DFT results

thortveitite (scandium disilicate) (C2/m), interstitial H atom (Hᵢ) by r2SCAN with HSE06 band edges -> trap level E_t − E_v (-/+) 4.46 eV, trap depth E_c − E_t (-/+) 1.93 eV
Zn₂SnSiP₄ (I4̄), Zn on the Sn site (Zn_Sn) by r2SCAN with HSE06 band edges (remark: further charges may be stable) -> trap level E_t − E_v (-/0) 0.17 eV, trap depth E_c − E_t (-/0) 1.78 eV, trap level E_t − E_v (2-/-) 0.51 eV, trap depth E_c − E_t (2-/-) 1.44 eV
CaTiTeO₆ (P312), Al dopant on a Ti site (Al_Ti) by HSE -> trap level E_t − E_v (-/0) 1.03 eV, trap depth E_c − E_t (-/0) 3.27 eV
Ba₄TiN₄ (P1̄), C dopant on a N site (C_N), atomic position 2i: 0.08, 0.64, 0.14 by HSE (remark: further charges may be stable) -> trap level E_t − E_v (2+/3+) 0.40 eV, trap depth E_c − E_t (2+/3+) 1.27 eV, trap level E_t − E_v (0/2+) 0.83 eV, trap depth E_c − E_t (0/2+) 0.84 eV, trap level E_t − E_v (-/0) 0.96 eV, trap depth E_c − E_t (-/0) 0.71 eV
Cd4OS3 (Pmn21), Nd on Cd's site, site 4b at 0.23 0.68 0.0 by HSE (remark: 4f levels left out) -> trap level E_t − E_v (0/+) 1.75 eV, trap depth E_c − E_t (0/+) 0.02 eV
C (Fd-3m), Be on C's site next to Si on C's site by r²SCAN -> trap level E_t − E_v (-/0) 3.26 eV, trap level E_t − E_v (2-/-) 3.93 eV
monoclinic HfO2 (P21/c), Sc on Hf's site next to interstitial F by r²SCAN (remark: the host may rearrange around Sc_Hf–F_i(-1); Sc_Hf–F_i can rearrange into a lower defect) -> trap level E_t − E_v (2-/-) 0.93 eV
CuBeGaSe3 (Cm), F on Se's site, site 2a at 0.49 0 0.73 by HSE (remark: further charges may be stable) -> trap level E_t − E_v (-/+) 0.82 eV, trap depth E_c − E_t (-/+) 0.97 eV
BeCN₂ (I4̄m2), Be vacancy (V_Be) by r2SCAN with HSE06 band edges (remark: further charges may be stable) -> trap level E_t − E_v (2-/-) 2.22 eV, trap depth E_c − E_t (2-/-) 2.79 eV
sinoite (disilicon dinitride oxide), B dopant on a Si site complexed with a N vacancy (B_Si–V_N) by r²SCAN (remark: B_Si–v_N can rearrange into a lower defect) -> trap level E_t − E_v (2-/0) 4.63 eV
La₂O₂Se (lanthanum oxyselenide) (P3̄m1), O on the Se site (O_Se) by HSE -> trap level E_t − E_v (-/0) 3.28 eV, trap depth E_c − E_t (-/0) 0.10 eV
SiO₂ (silica) (C222₁), interstitial Cu atom (Cuᵢ) by r2SCAN with HSE06 band edges -> trap level E_t − E_v (+/2+) 1.07 eV, trap depth E_c − E_t (+/2+) 6.42 eV, trap level E_t − E_v (0/+) 5.38 eV, trap depth E_c − E_t (0/+) 2.11 eV, trap level E_t − E_v (-/0) 6.03 eV, trap depth E_c − E_t (-/0) 1.46 eV
Ag₂InGaSe₄ (I4̄), Si dopant on a Ga site (Si_Ga) by HSE -> trap level E_t − E_v (0/+) 1.17 eV, trap depth E_c − E_t (0/+) 0.01 eV
SrAu₂S₂ (I4₁/amd), interstitial H atom (Hᵢ) by r2SCAN+rVV10 with HSE06 band edges -> trap level E_t − E_v (-/+) 1.59 eV, trap depth E_c − E_t (-/+) 0.83 eV
zinkosite (zinc sulfate), O interstitial (Oᵢ) by HSE (remark: By its imaginary polar vibration the perfect crystal would distort at 0 K, and these numbers are for the undistorted form) -> trap level E_t − E_v (+/2+) 1.11 eV, trap depth E_c − E_t (+/2+) 5.12 eV, trap level E_t − E_v (0/+) 1.18 eV, trap depth E_c − E_t (0/+) 5.05 eV, trap level E_t − E_v (2-/0) 3.49 eV, trap depth E_c − E_t (2-/0) 2.74 eV
CaF2 (Fm-3m), Sc on Ca's site by r2SCAN with HSE06 band edges -> trap level E_t − E_v (0/+) 7.59 eV, trap depth E_c − E_t (0/+) 1.86 eV, trap level E_t − E_v (-/0) 9.39 eV, trap depth E_c − E_t (-/0) 0.06 eV
Li₂PdO₂ (Immm), Pd on the Li site (Pd_Li) by DD-RSH-CAM -> trap level E_t − E_v (0/+) 1.84 eV, trap depth E_c − E_t (0/+) 3.00 eV, trap level E_t − E_v (-/0) 3.79 eV, trap depth E_c − E_t (-/0) 1.06 eV
KAgHfTe2Se (P21/m), Ag vacancy by HSE -> trap level E_t − E_v (-/0) 0.03 eV, trap depth E_c − E_t (-/0) 0.59 eV
SrMg₂Bi₂ (P3̄m1), Sr vacancy (V_Sr) by r2SCAN+rVV10 with HSE06 band edges -> trap level E_t − E_v (-/0) 0.02 eV, trap depth E_c − E_t (-/0) 1.10 eV, trap level E_t − E_v (2-/-) 0.08 eV, trap depth E_c − E_t (2-/-) 1.04 eV
SrSc₂F₈ (C2/m), Sr interstitial (Srᵢ) by r2SCAN with HSE06 band edges (remark: further charges may be stable) -> trap level E_t − E_v (+/2+) 6.96 eV, trap depth E_c − E_t (+/2+) 1.14 eV
ZnO (zinc oxide), Cu dopant on a Zn site complexed with a F dopant on an O site (Cu_Zn–F_O) by HSE -> trap level E_t − E_v (0/+) 2.11 eV, trap depth E_c − E_t (0/+) 0.43 eV
BaBiSbO₆ (P3̄1c), Sn dopant on a Bi site (Sn_Bi) by HSE (remark: further charges may be stable) -> trap level E_t − E_v (-/0) 1.24 eV, trap depth E_c − E_t (-/0) 2.12 eV
Y6SeO12 (R-3), interstitial H by r2SCAN with HSE06 band edges -> trap level E_t − E_v (-/+) 2.48 eV, trap depth E_c − E_t (-/+) 1.44 eV
CaLaAgTe₃ (P2₁/m), Y dopant on a Ca site (Y_Ca) by HSE -> trap level E_t − E_v (0/+) 1.23 eV, trap depth E_c − E_t (0/+) 0.03 eV